Simulation summary

At the HSE06 ΔSCF on r²SCAN+rVV10 geometries level, a surface Hf atom (bonded to 3 O and 3 F, and to O of the adsorbate; 2.7 Å below the adsorbate-free surface's top heavy atom) beside intact adsorbed MoO2Cl2 on non-crystalline HfO2 carrying 6.7 fluorine atoms per nm² of surface (surface coverage 0.84 nm⁻²) (remark: its lab check passed, but had no case like this; one small patch, and a learned potential made the glass; the surface is metastable, as it has a lower form; at best metastable, as a reacted form is lower; less sure for a transition metal in a compound) shows a ΔBE(Hf 4f7/2) vs. the substrate peak of 0.76 eV.